First-principles data

We ran DFT (LDA) on cubic Na3SbSe4 (#217) and found that its heat of formation is -0.7 eV/atom.
We ran DFT-PBEsol on CdZn4S5 (P3m1) and found that its heat of formation is -0.8 eV/atom.
We ran PBE+D3(BJ) on AuO2 (Cmcm) (remark: doubtful) and found that its heat of formation is 0.3 eV/atom.
We ran DFT-PBE on Ge1 Ni1 Ta1 (#62) and found that its heat of formation is -0.4 eV/atom.